First-principles data

hybrid DFT (HSE06) predicts that substitutional Ta on the Mo site (Ta(Mo)) in Sn2Mo2S7Te (Cm) (1 in 6) has a ΔE_sub of -1.4 eV. DFT (r2SCAN) predicts that substitutional Mg on the Ag site (Mg(Ag)) (site 1 of 2) in Pt5Ag3 (C2/m) (1 in 9) has a near-Fermi-level density of states (DOS, window half-width ≈ 0.4 eV) of 0.797 states/eV per atom. vdW-DF gives substitutional Cu on the Au site (Cu(Au)) in AuF2 (Cmce) (1 in 8) a ΔE_sub of -1.9 eV. DFT (r2SCAN) predicts that N substituting for O in NiTeO (P4/nmm) (12.5% N) has a lattice constant a of 3.760 Å, a lattice parameter c of 7.539 Å, an average distance from the impurity site to the 4 nearest atoms of 1.848 Å and a change in average atomic volume of -0.735 %. DFT-PBEsol predicts that S substituting for Te in Hg2SeTe (I-42d) (1 in 8) has a ΔE_sub of 0.1 eV. vdW-DF2 predicts that the (010) face of ZrPdSn (Pnma) (9.0 Å film) has a vacuum work function of 4.6 eV. r2SCAN0 predicts that a neutral O-site vacancy (V(O)) (2-fold site) in Hg2ZnO3 (Cmc21) (36-atom cell) has a theoretical widest band gap in the vicinity of the Fermi level of 1.907 eV and a theoretical energy gap between occupied and unoccupied states of 1.907 eV. DFT-PBEsol predicts that the (001) face of NbNi2 (Cmcm) (11.0 Å film) has a surface energy σ of 2.2 J/m². r2SCAN+D3(BJ) gives 6R-TaS2 a lattice constant a of 3.340 Å and a lattice parameter c of 35.83 Å. As measured, it has a = 3.34 Å (6R). r2SCAN+D3(BJ)-ATM gives Ti2Pd2Sn (R-3m) a near-Fermi-level density of states (DOS, window half-width ≈ 0.2 eV) of 0.498 states/eV per atom, a spin polarization near EF of 67.62 % and a highest spin moment of any atom of 0.900 μ_B. r2SCAN+rVV10 predicts that Hf3TiS4Se4 (Pm) (remark: doubtful) has an electron effective mass m* of 0.62 m0. vdW-DF3-opt1 gives a neutral Ir vacancy (11-fold site) in Zr2Ir3In2 (R-3m) (28-atom cell) a near-Fermi-level density of states (DOS, window half-width ≈ 0.4 eV) of 0.430 states/eV per atom. mBJ predicts that Cs2CdNiF6 (Fm-3m) (remark: not the ground state) has a highest spin moment of any atom of 1.866 μ_B. SevenNet-l3i5 (machine-learned potential) gives SrYCuS3 (P21/m) an incompressibility of 57 GPa. rVV10 gives a sheet of Sc2Bi2Sb2Te9 (Cm) (1 layer) an ionisation energy of 5.3 eV. DFT-PBEsol gives the (100) face of ThCl4 (I41/a) (6.4 Å film) (remark: doubtful: the cells may differ in a second way, such as a distortion that only some of them made, so their differences needn't come from the stated change) an ionisation energy of 8.1 eV. DFT-PBEsol predicts that the (010) surface of In2TiF6 (C2/m) (11.3 Å film) has an ionisation energy of 6.1 eV. DFT-PBEsol gives a neutral As vacancy in Ga3AlP3As (Pmm2) (32-atom cell) (remark: doubtful: the moment doesn't fit the electron count, so bands are partly filled on this k-mesh) a theoretical energy gap between occupied and unoccupied states of 0.000 eV. BEEF-vdW gives Mo substituting for Ta in Ta4AlSi (I422) (1 in 16) a near-Fermi-level density of states (DOS, window half-width ≈ 0.4 eV) of 0.636 states/eV per atom. optB88-vdW predicts that Mg substituting for Zn in chalcopyrite ZnGeP2 (I-42d) (1 in 8) (remark: doubtful: it includes the strain energy of another functional's geometry) has a ΔE_sub of -0.4 eV. SevenNet-0 (machine-learned potential) predicts that Ca2Ag2CuNi7 (Pm) has an incompressibility of 110 GPa. DFT-PBEsol predicts that the (010) surface of Ag2Te2S (C2/m) (4.2 Å film) has a ⟨dNN⟩ of 2.461 Å, a z_max − z_min of the slab's atomic positions of 3.283 Å and a minimum interatomic distance of 2.367 Å. DFT (r2SCAN) predicts that Ba2Cu3AuP8 (C2) has an average distance from Au to its 2 nearest neighbors of 2.360 Å and an average distance from Cu to its 2 nearest neighbors of 2.226 Å. r2SCAN+rVV10 predicts that ordered Ga0.375Al0.625As (Cm) has a theoretical widest band gap in the vicinity of the Fermi level of 1.524 eV and a theoretical energy gap between occupied and unoccupied states of 1.524 eV.